Computed values

DEZ adsorbed on the clean Ti(0001) surface, not dissociated, surface concentration 0.84E14 cm-2 by r²SCAN+rVV10 (remark: the slab's magnetism is unchecked; the slab's magnetism is probably much exaggerated; at best metastable, as a reacted form is lower in r2SCAN+rVV10) -> adsorption-induced work function change -0.39 eV, size of the Hirshfeld-partitioned spin moment on the adsorbed species 0.33 Bohr magnetons